Calculated properties

Zn7SSe6 in Imm2, orthorhombic, neutral zinc vacancy defect (VZn) (site 3 of 4), 28-atom cell, from the pure elements / LDA (remark: doubtful: it includes the strain energy of another functional's geometry) / energy of formation 3.45 eV